{"compound": "Ca2Hf5O12", "space_group": "P-1", "method": "TASK", "calculated band gap Eg [eV]": 5.73}